trigonal ordered Mg<sub>0.25</sub>Cd<sub>0.75</sub>Se in P3m1, no. 156; revPBE; elastic constant C33: 65.72 GPa; elastic constant C44: 12.37 GPa
hexagonal PbBe<sub>3</sub>O<sub>4</sub> in P-62c, no. 190; PBE; elastic constant C33: 256.5 GPa; elastic constant C44: 47.67 GPa; Poisson's ratio (Hill average): 0.294; longitudinal speed of sound in a polycrystal: 6.227 km/s; transverse speed of sound in a polycrystal: 3.365 km/s; elastic Debye temperature: 508.8 K
tetragonal ordered Sc<sub>0.5</sub>In<sub>0.5</sub>N in P4/mmm, no. 123; PBEsol; elastic constant C33: 310.7 GPa; elastic constant C44: 129.1 GPa
trigonal BaMg<sub>2</sub>Bi<sub>2</sub> in P-3m1, no. 164; LDA; elastic constant C33: 65.74 GPa; elastic constant C44: 28.79 GPa; Poisson's ratio (Hill average): 0.243; longitudinal speed of sound in a polycrystal: 3.442 km/s; transverse speed of sound in a polycrystal: 2.005 km/s; elastic Debye temperature: 207.3 K
ZrSSe in P3m1; rev-vdW-DF2; elastic constant C33: 39.98 GPa; elastic constant C44: 11.53 GPa
wurtzite CdSe; PBE+D3(BJ); elastic constant C33: 79.86 GPa; elastic constant C44: 11.50 GPa; Poisson's ratio (Hill average): 0.377; longitudinal speed of sound in a polycrystal: 3.520 km/s; transverse speed of sound in a polycrystal: 1.562 km/s; elastic Debye temperature: 171.1 K; vs expt.: C33 83.55 GPa (hexagonal, single crystal, 298 K), C44 13.17 GPa (hexagonal, single crystal, constant electric field), Poisson's ratio 0.37, longitudinal speed of sound 3.63 km/s, transverse speed of sound 1540 m/s (hexagonal, class 6mm, piezoelectrically stiffened shear mode v4D), Debye temperature 181 K
ZrSnTe in P4/nmm; r2SCAN; elastic constant C33: 169.7 GPa; elastic constant C44: 54.91 GPa; Poisson's ratio (Hill average): 0.232; longitudinal speed of sound in a polycrystal: 4.652 km/s; transverse speed of sound in a polycrystal: 2.747 km/s; elastic Debye temperature: 311.8 K
rhombohedral ordered Sn<sub>1.5</sub>Ge<sub>1.5</sub>N<sub>4</sub> in R-3m, no. 166; PBE; elastic constant C33: 397.9 GPa; elastic constant C44: 107.1 GPa; Poisson's ratio (Hill average): 0.221; Vickers hardness (empirical estimate): 18.37 GPa; longitudinal speed of sound in a polycrystal: 7.060 km/s; transverse speed of sound in a polycrystal: 4.224 km/s
trigonal HfS<sub>2</sub> in P-3m1, no. 164, using the HfSe<sub>2</sub> cell parameters; PBE+D3(BJ); elastic constant C33: 9.13 GPa; elastic constant C44: 5.22 GPa
Ba2TiO4 in I4/mmm; PBE; elastic constant C33: 156.6 GPa; elastic constant C44: 43.30 GPa; Poisson's ratio (Hill average): 0.271; longitudinal speed of sound in a polycrystal: 5.476 km/s; transverse speed of sound in a polycrystal: 3.070 km/s; elastic Debye temperature: 405.4 K
hexagonal BP in P-6m2, no. 187; rev-vdW-DF2; elastic constant C33: 27.23 GPa; elastic constant C44: 6.31 GPa
tetragonal TiNb<sub>2</sub>N<sub>3</sub> in I4/mmm, no. 139; PBE; elastic constant C33: 635.9 GPa; elastic constant C44: 106.1 GPa; Poisson's ratio (Hill average): 0.277; longitudinal speed of sound in a polycrystal: 8.322 km/s; transverse speed of sound in a polycrystal: 4.623 km/s; elastic Debye temperature: 701.9 K